[r²SCAN+rVV10] Cl₆NbRb₂ (I4/mmm): K/G = 2.28, P-wave velocity V_P = 3.05 km s⁻¹, transverse acoustic velocity = 1.60 km s⁻¹, Debye sound velocity v_D = 1.79 km s⁻¹, Θ_D = 177 K, lower limit of lattice thermal conductivity = 0.38 W m-1 K-1
[r2SCAN meta-GGA] PdTiZr₆ (I4/mmm) (remark: metallic, and in good metals electrons carry most of the heat): K/G = 2.60, P-wave velocity V_P = 4.71 km s⁻¹, transverse acoustic velocity = 2.38 km s⁻¹, Debye sound velocity v_D = 2.66 km s⁻¹, Θ_D = 286 K, lower limit of lattice thermal conductivity = 0.68 W m-1 K-1
[r2SCAN meta-GGA] CoScSi₂ (Pnma) (remark: metallic, and in good metals electrons carry most of the heat): K/G = 1.45, P-wave velocity V_P = 7.72 km s⁻¹, transverse acoustic velocity = 4.62 km s⁻¹, Debye sound velocity v_D = 5.12 km s⁻¹, Θ_D = 635 K, lower limit of lattice thermal conductivity = 1.6 W m-1 K-1
[r2SCAN meta-GGA] Co₂Sc₄Sn₅ (P2/m) (remark: metallic, and in good metals electrons carry most of the heat): K/G = 1.66, P-wave velocity V_P = 4.62 km s⁻¹, transverse acoustic velocity = 2.67 km s⁻¹, Debye sound velocity v_D = 2.96 km s⁻¹, Θ_D = 322 K, lower limit of lattice thermal conductivity = 0.74 W m-1 K-1
[r2SCAN meta-GGA] Au₂SnSr₂ (Immm) (remark: metallic, and in good metals electrons carry most of the heat): K/G = 2.34, P-wave velocity V_P = 3.16 km s⁻¹, transverse acoustic velocity = 1.65 km s⁻¹, Debye sound velocity v_D = 1.84 km s⁻¹, Θ_D = 182 K, lower limit of lattice thermal conductivity = 0.39 W m-1 K-1
[r2SCAN meta-GGA] BaP₄Pd₈ (I4/m) (remark: metallic, and in good metals electrons carry most of the heat): K/G = 4.08, P-wave velocity V_P = 4.65 km s⁻¹, transverse acoustic velocity = 2.00 km s⁻¹, Debye sound velocity v_D = 2.26 km s⁻¹, Θ_D = 260 K, lower limit of lattice thermal conductivity = 0.72 W m-1 K-1
[r2SCAN meta-GGA] Ga₃MnZr₄ (Pmm2) (remark: metallic, and in good metals electrons carry most of the heat): K/G = 1.82, P-wave velocity V_P = 5.32 km s⁻¹, transverse acoustic velocity = 3.00 km s⁻¹, Debye sound velocity v_D = 3.34 km s⁻¹, Θ_D = 371 K, lower limit of lattice thermal conductivity = 0.88 W m-1 K-1
[r2SCAN meta-GGA] FeCo3Si4 (R3) (remark: metallic, and in good metals electrons carry most of the heat): K/G = 1.62, P-wave velocity V_P = 7.77 km s⁻¹, transverse acoustic velocity = 4.52 km s⁻¹, Debye sound velocity v_D = 5.02 km s⁻¹, Θ_D = 678 K, lower limit of lattice thermal conductivity = 1.9 W m-1 K-1
[r2SCAN meta-GGA] Ti6FeZn (I4/mmm) (remark: metallic, and in good metals electrons carry most of the heat): K/G = 2.12, P-wave velocity V_P = 5.55 km s⁻¹, transverse acoustic velocity = 2.98 km s⁻¹, Debye sound velocity v_D = 3.33 km s⁻¹, Θ_D = 395 K, lower limit of lattice thermal conductivity = 1.0 W m-1 K-1
[r2SCAN meta-GGA] Zr5Mn4Fe (P4/mmm) (remark: metallic, and in good metals electrons carry most of the heat): K/G = 2.53, P-wave velocity V_P = 4.33 km s⁻¹, transverse acoustic velocity = 2.20 km s⁻¹, Debye sound velocity v_D = 2.47 km s⁻¹, Θ_D = 277 K, lower limit of lattice thermal conductivity = 0.69 W m-1 K-1
[r2SCAN meta-GGA] AsGe₃Ir₄La₂ (P4̄m2) (remark: metallic, and in good metals electrons carry most of the heat): K/G = 2.45, P-wave velocity V_P = 4.60 km s⁻¹, transverse acoustic velocity = 2.36 km s⁻¹, Debye sound velocity v_D = 2.65 km s⁻¹, Θ_D = 297 K, lower limit of lattice thermal conductivity = 0.74 W m-1 K-1
[r²SCAN+rVV10] As₃GeInZn (Cm): K/G = 1.83, P-wave velocity V_P = 4.59 km s⁻¹, transverse acoustic velocity = 2.58 km s⁻¹, Debye sound velocity v_D = 2.87 km s⁻¹, Θ_D = 295 K, lower limit of lattice thermal conductivity = 0.65 W m-1 K-1
[r2SCAN meta-GGA] Au₂MgSr (R3̄m) (remark: metallic, and in good metals electrons carry most of the heat): K/G = 2.18, P-wave velocity V_P = 3.12 km s⁻¹, transverse acoustic velocity = 1.66 km s⁻¹, Debye sound velocity v_D = 1.86 km s⁻¹, Θ_D = 190 K, lower limit of lattice thermal conductivity = 0.42 W m-1 K-1
[r2SCAN meta-GGA] FPRuSr (P4/nmm) (remark: metallic, and in good metals electrons carry most of the heat): K/G = 1.88, P-wave velocity V_P = 5.32 km s⁻¹, transverse acoustic velocity = 2.96 km s⁻¹, Debye sound velocity v_D = 3.30 km s⁻¹, Θ_D = 379 K, lower limit of lattice thermal conductivity = 0.93 W m-1 K-1
[r2SCAN meta-GGA] InSb₂Ti₆ (P6̄2m) (remark: metallic, and in good metals electrons carry most of the heat): K/G = 2.66, P-wave velocity V_P = 5.29 km s⁻¹, transverse acoustic velocity = 2.65 km s⁻¹, Debye sound velocity v_D = 2.97 km s⁻¹, Θ_D = 331 K, lower limit of lattice thermal conductivity = 0.83 W m-1 K-1
[r2SCAN meta-GGA] ScPd2Zn (Fm-3m) (remark: metallic, and in good metals electrons carry most of the heat): K/G = 6.97, P-wave velocity V_P = 4.35 km s⁻¹, transverse acoustic velocity = 1.51 km s⁻¹, Debye sound velocity v_D = 1.72 km s⁻¹, Θ_D = 204 K, lower limit of lattice thermal conductivity = 0.65 W m-1 K-1
[r2SCAN meta-GGA] Ni₅SiZr (P4/mmm) (remark: metallic, and in good metals electrons carry most of the heat): K/G = 2.70, P-wave velocity V_P = 5.96 km s⁻¹, transverse acoustic velocity = 2.97 km s⁻¹, Debye sound velocity v_D = 3.33 km s⁻¹, Θ_D = 427 K, lower limit of lattice thermal conductivity = 1.2 W m-1 K-1
[r2SCAN meta-GGA] Ba₂Si₃Zn (Fmmm) (remark: metallic, and in good metals electrons carry most of the heat): K/G = 1.29, P-wave velocity V_P = 5.04 km s⁻¹, transverse acoustic velocity = 3.11 km s⁻¹, Debye sound velocity v_D = 3.43 km s⁻¹, Θ_D = 345 K, lower limit of lattice thermal conductivity = 0.72 W m-1 K-1
[r2SCAN meta-GGA] AsCa₂O₇V (Cm): K/G = 2.40, P-wave velocity V_P = 6.28 km s⁻¹, transverse acoustic velocity = 3.25 km s⁻¹, Debye sound velocity v_D = 3.64 km s⁻¹, Θ_D = 444 K, lower limit of lattice thermal conductivity = 1.2 W m-1 K-1
[r2SCAN meta-GGA] Ga₆La₂Mg (P3̄m1) (remark: metallic, and in good metals electrons carry most of the heat): K/G = 1.50, P-wave velocity V_P = 4.51 km s⁻¹, transverse acoustic velocity = 2.68 km s⁻¹, Debye sound velocity v_D = 2.97 km s⁻¹, Θ_D = 319 K, lower limit of lattice thermal conductivity = 0.72 W m-1 K-1
[r2SCAN meta-GGA] AsBiHf₂ (P6₃/mmc) (remark: metallic, and in good metals electrons carry most of the heat): K/G = 1.90, P-wave velocity V_P = 4.03 km s⁻¹, transverse acoustic velocity = 2.24 km s⁻¹, Debye sound velocity v_D = 2.50 km s⁻¹, Θ_D = 264 K, lower limit of lattice thermal conductivity = 0.60 W m-1 K-1
[r2SCAN meta-GGA] Yb3Zn11 (Immm) (remark: metallic, and in good metals electrons carry most of the heat): K/G = 1.98, P-wave velocity V_P = 3.80 km s⁻¹, transverse acoustic velocity = 2.09 km s⁻¹, Debye sound velocity v_D = 2.33 km s⁻¹, Θ_D = 267 K, lower limit of lattice thermal conductivity = 0.66 W m-1 K-1
[r2SCAN meta-GGA] Ge₄Pd₄Tm₃ (Immm) (remark: metallic, and in good metals electrons carry most of the heat): K/G = 1.96, P-wave velocity V_P = 4.59 km s⁻¹, transverse acoustic velocity = 2.53 km s⁻¹, Debye sound velocity v_D = 2.82 km s⁻¹, Θ_D = 320 K, lower limit of lattice thermal conductivity = 0.78 W m-1 K-1
[r2SCAN meta-GGA] BaIrLa₂O₈ (P2/m): K/G = 2.24, P-wave velocity V_P = 5.08 km s⁻¹, transverse acoustic velocity = 2.69 km s⁻¹, Debye sound velocity v_D = 3.01 km s⁻¹, Θ_D = 374 K, lower limit of lattice thermal conductivity = 1.0 W m-1 K-1
[r2SCAN meta-GGA] AlFeY (Amm2) (remark: metallic, and in good metals electrons carry most of the heat): K/G = 1.48, P-wave velocity V_P = 5.52 km s⁻¹, transverse acoustic velocity = 3.29 km s⁻¹, Debye sound velocity v_D = 3.64 km s⁻¹, Θ_D = 409 K, lower limit of lattice thermal conductivity = 0.96 W m-1 K-1
[r2SCAN meta-GGA] In₃Pd₂Ru (P4/mmm) (remark: metallic, and in good metals electrons carry most of the heat): K/G = 2.90, P-wave velocity V_P = 4.50 km s⁻¹, transverse acoustic velocity = 2.19 km s⁻¹, Debye sound velocity v_D = 2.46 km s⁻¹, Θ_D = 284 K, lower limit of lattice thermal conductivity = 0.74 W m-1 K-1
[r²SCAN+rVV10] Sn3As2Se6 (P-3): K/G = 3.18, P-wave velocity V_P = 3.07 km s⁻¹, transverse acoustic velocity = 1.45 km s⁻¹, Debye sound velocity v_D = 1.63 km s⁻¹, Θ_D = 160 K, lower limit of lattice thermal conductivity = 0.36 W m-1 K-1
[r2SCAN meta-GGA] F₇InSr₂ (P2₁/c): K/G = 2.05, P-wave velocity V_P = 4.93 km s⁻¹, transverse acoustic velocity = 2.68 km s⁻¹, Debye sound velocity v_D = 2.99 km s⁻¹, Θ_D = 370 K, lower limit of lattice thermal conductivity = 0.99 W m-1 K-1
[r2SCAN meta-GGA] Rh₆TiW (P4/mmm) (remark: metallic, and in good metals electrons carry most of the heat): K/G = 1.67, P-wave velocity V_P = 6.35 km s⁻¹, transverse acoustic velocity = 3.66 km s⁻¹, Debye sound velocity v_D = 4.07 km s⁻¹, Θ_D = 502 K, lower limit of lattice thermal conductivity = 1.3 W m-1 K-1
[r2SCAN meta-GGA] Ga₂Ni₅Si (I4/mmm) (remark: metallic, and in good metals electrons carry most of the heat): K/G = 2.74, P-wave velocity V_P = 5.91 km s⁻¹, transverse acoustic velocity = 2.93 km s⁻¹, Debye sound velocity v_D = 3.29 km s⁻¹, Θ_D = 437 K, lower limit of lattice thermal conductivity = 1.3 W m-1 K-1
[r2SCAN meta-GGA] Nb₅VW₄ (P4/mmm) (remark: metallic, and in good metals electrons carry most of the heat): K/G = 3.27, P-wave velocity V_P = 4.85 km s⁻¹, transverse acoustic velocity = 2.26 km s⁻¹, Debye sound velocity v_D = 2.54 km s⁻¹, Θ_D = 296 K, lower limit of lattice thermal conductivity = 0.80 W m-1 K-1
[r2SCAN meta-GGA] Ge₃Ir₄La₂Sb (P4̄m2) (remark: metallic, and in good metals electrons carry most of the heat): K/G = 2.56, P-wave velocity V_P = 4.50 km s⁻¹, transverse acoustic velocity = 2.28 km s⁻¹, Debye sound velocity v_D = 2.55 km s⁻¹, Θ_D = 283 K, lower limit of lattice thermal conductivity = 0.70 W m-1 K-1